Simulation summary

NbSeTe [P-3m1, trigonal], 2D sheet, 2 layers thick by r2SCAN -> workfunction 5.09 eV
PdSi [P2_13, cubic] by WC -> calculated Eg 0.00 eV; vs measured: PdSi (B31, Pnma): band gap = 0 eV (a metal, no gap)
Sr2F3Cl(11-20) surface [R3m, rhombohedral], 8.3 Å thick by PBEsol+D3(BJ) -> ionisation energy 6.14 eV
Co2GeSi(100) surface [P2_1, monoclinic], 13.6 Å thick by LDA -> workfunction 4.81 eV